| compound | symmetry | method | remark | formation energy from the elements [eV per atom] |
|---|---|---|---|---|
| PdScF6 | P-1 | r2SCAN | - | -2.8 |
| AlCu6Zr | P4/mmm | rMS-RPBEl | - | -0.1 |
| CdZn3RhSc | R3m | PBEsol | - | -0.4 |
| ScInGe2O7 | C2 | SCAN | doubtful: it includes the strain energy of another functional's geometry | -2.3 |
| Ag3Li | Pm-3m | rSCAN | - | -0.1 |
| Zn2NiSr | R3m | PET-OMat-S (machine-learned potential) | - | -0.2 |
| Zr2HfGa5 | I4mm | vdW-DF3-opt1 | doubtful: it includes the strain energy of another functional's geometry | -0.5 |
| RhGeO4 | Cmmm | PBEsol | - | -1.3 |
| MgCd5S2Te4 | P3m1 | PBEsol+D3(BJ) | doubtful: it includes the strain energy of another functional's geometry | -0.4 |
| Mo2PbBaO6 | Fm-3m | MS0 | - | -2.0 |
| MoSrF6 | P312 | AM05 | - | -3.1 |
| ordered AgIn0.5Ga0.5 | P4/mmm | HSE06 | - | 0.0 |
| Zn2Ba2O2SeTe | P3m1 | r2SCAN+D3(BJ) | - | -1.9 |
| Rb2GeF2Cl4 | I4/mmm | HSE06 | doubtful: it includes the strain energy of another functional's geometry | -1.9 |
| NbGeAs | I4mm | r2SCAN | - | -0.4 |
| PtV | Cmmm | SevenNet-l3i5 (machine-learned potential) | - | -0.6 |